With PBE+U, we obtain for CrBr3 (space group R-3) (remark: the highest polar mode's) a TO phonon at Γ of 290 cm⁻¹. With DFT-LDA, we obtain for Sr$_{2}$CuO$_{2}$Br$_{2}$ (space group I4/mmm, #139) a spin moment of Cu of 0.00 μB.